Task: estimate the PET-OMat-S (machine-learned potential) result for an aluminum atom occupying a tin lattice site (Al_Sn) in SnSb2Se2Te2 in R3m, no. 160 (1 in 4) (remark: doubtful: it includes the strain energy of another functional's geometry).
Answer: substitution energy -0.15 eV

Task: estimate the DFT (PBE) result for an arsenic atom occupying a germanium lattice site (As_Ge) (next to 1 C) in Ge3Si2C in Cm, no. 8 (1 in 18) (remark: doubtful: it includes the strain energy of another functional's geometry).
Answer: substitution energy 0.49 eV

Q: What does PET-OMat-S (machine-learned potential) give for a gallium atom occupying a silicon lattice site (Ga_Si) (site 4 of 5) in Co4NiSi10 in C2/m, no. 12 (1 in 30)?
A: The substitution energy is 0.30 eV.

Q: What does r2SCAN meta-GGA give for a germanium atom occupying an antimony lattice site (Ge_Sb) in SrHfSb2 in R-3m, no. 166 (1 in 14)?
A: The substitution energy is 0.88 eV.

Task: estimate the rev-vdW-DF2 result for an arsenic atom occupying a selenium lattice site (As_Se) (site 1 of 4) in NbWMo2Se8 in Pmm2, no. 25 (1 in 16).
Answer: substitution energy 1.60 eV

Task: estimate the DFT (PBEsol) result for a scandium atom occupying a lanthanum lattice site (Sc_La) in Ba2LaNbO6 in C2/m, no. 12 (1 in 4).
Answer: substitution energy -0.71 eV

Q: What does PET-OMat-S (machine-learned potential) give for a nitrogen atom occupying a boron lattice site (N_B) in LaB6 (lanthanum hexaboride) in Pm-3m, no. 221 (1 in 24)?
A: The substitution energy is 2.31 eV.

Q: What does PET-OMat-S (machine-learned potential) give for Pb substituting for In in Al3InN4 in Pm-3m (1 in 4)?
A: The substitution energy is 3.34 eV.

Q: What does DFT (PBE) give for Mo substituting for W in Na2WO4 in Fd-3m (1 in 4) (remark: doubtful)?
A: The substitution energy is 0.43 eV.

Q: What does DFT-LDA give for a silver atom occupying a nickel lattice site (Ag_Ni) (9-fold site) in Ni2Al5 in P63/mmc, no. 194 (1 in 8) (remark: doubtful: it includes the strain energy of another functional's geometry)?
A: The substitution energy is 2.40 eV.

Task: estimate the PBE+D3 result for a tin atom occupying a gallium lattice site (Sn_Ga) (site 2 of 2) in In2GaSe3 in P1, no. 1 (1 in 6) (remark: doubtful: it includes the strain energy of another functional's geometry).
Answer: substitution energy 1.29 eV

Task: estimate the DFT (PBEsol) result for a magnesium atom occupying an aluminum lattice site (Mg_Al) (site 3 of 3) in ordered Ga0.25Al0.75N in Pm, no. 6 (1 in 12).
Answer: substitution energy 3.29 eV

Task: estimate the DFT (PBEsol) result for a zinc atom occupying a manganese lattice site (Zn_Mn) in MnFeNi6 in Fm-3m, no. 225 (1 in 4).
Answer: substitution energy -0.19 eV

Task: estimate the r2SCAN meta-GGA result for Zn substituting for Mg in MgSiN2 in R-3m (1 in 7).
Answer: substitution energy 2.39 eV

Q: What does r2SCAN meta-GGA give for a selenium atom occupying an arsenic lattice site (Se_As) in Mg6As2BiSb in Fmm2, no. 42 (1 in 10) (remark: doubtful: it includes the strain energy of another functional's geometry)?
A: The substitution energy is -0.13 eV.

Task: estimate the DFT (PBEsol) result for a germanium atom occupying a nitrogen lattice site (Ge_N) in Th3P4-type trihafnium tetranitride (1 in 16).
Answer: substitution energy 7.07 eV

Q: What does PET-OMat-S (machine-learned potential) give for a vanadium atom occupying a titanium lattice site (site 1 of 3) in TiSiC2 in P3m1, no. 156 (1 in 9)?
A: The substitution energy is 0.33 eV.

Task: estimate the DFT (PBEsol) result for a silver atom occupying a sodium lattice site (Ag_Na) in NaLiAl2O4 in C2/m, no. 12 (1 in 4).
Answer: substitution energy 3.66 eV

Task: estimate the DFT (PBE) result for a boron atom occupying a carbon lattice site (B_C) (next to 6 Hf) in Hf3TaC4 in R-3m, no. 166 (1 in 16).
Answer: substitution energy 1.17 eV

Q: What does DFT-LDA give for Zr substituting for La (site 2 of 2) in cubic La2O3 in Ia-3 (1 in 16) (remark: doubtful: it includes the strain energy of another functional's geometry)?
A: The substitution energy is 0.89 eV.

Q: What does SevenNet-0 (machine-learned potential) give for a chlorine atom occupying an oxygen lattice site (Cl_O) (next to 1 Sc and 2 Ta) in ScTaO4 (scandium orthotantalate) in I-4m2, no. 119 (1 in 20)?
A: The substitution energy is 2.94 eV.

Q: What does r2SCAN meta-GGA give for a silicon atom occupying an antimony lattice site (Si_Sb) in pyrite-type platinum diantimonide (1 in 32)?
A: The substitution energy is 0.57 eV.

Q: What does DFT (PBE) give for N substituting for O (next to 1 Nb and 1 Ta) in TaNbO5 in P21/m (1 in 20)?
A: The substitution energy is 4.69 eV.

Q: What does DFT-LDA give for Zn substituting for In (site 3 of 3) in InGaP2 in P3m1 (1 in 9) (remark: doubtful: it includes the strain energy of another functional's geometry)?
A: The substitution energy is 0.27 eV.

Task: estimate the PET-MAD-S 1.6 (machine-learned potential) result for an aluminum atom occupying a gallium lattice site (Al_Ga) (site 5 of 6) in Ga3As2Bi in P1, no. 1 (1 in 12).
Answer: substitution energy -0.11 eV

Task: estimate the DFT (PBE) result for a bismuth atom occupying a tellurium lattice site (Bi_Te) (site 2 of 3) in Hg2Zn4Se3Te3 in P3m1, no. 156 (1 in 9) (remark: doubtful: it includes the strain energy of another functional's geometry).
Answer: substitution energy 1.50 eV

Task: estimate the PET-MAD-S 1.6 (machine-learned potential) result for an arsenic atom occupying a selenium lattice site (As_Se) (next to 3 Mo) in TiMoSe4 in P-6m2, no. 187 (1 in 16) (remark: doubtful: it includes the strain energy of another functional's geometry).
Answer: substitution energy 1.10 eV

Q: What does DFT (PBE) give for a bromine atom occupying a sulfur lattice site (Br_S) in HfSnSSe3 in P3m1, no. 156 (1 in 4) (remark: doubtful: it includes the strain energy of another functional's geometry)?
A: The substitution energy is -0.24 eV.

Q: What does DFT-LDA give for a fluorine atom occupying an oxygen lattice site (F_O) in stishovite (silicon dioxide) (1 in 16)?
A: The substitution energy is 4.86 eV.

Q: What does PET-OMat-S (machine-learned potential) give for a rhenium atom occupying a tantalum lattice site (Re_Ta) in TaMoS2Se2 in P-6m2, no. 187 (1 in 4) (remark: doubtful: it includes the strain energy of another functional's geometry)?
A: The substitution energy is 1.06 eV.

Task: estimate the MACE-MPA-0 (machine-learned potential) result for an aluminum atom occupying a zinc lattice site (Al_Zn) in MnZnS2 in Cm, no. 8 (1 in 8).
Answer: substitution energy -0.48 eV

Q: What does DFT (PBEsol) give for a cadmium atom occupying an antimony lattice site (Cd_Sb) in Pt2Bi3Sb in R-3, no. 148 (1 in 4)?
A: The substitution energy is 1.15 eV.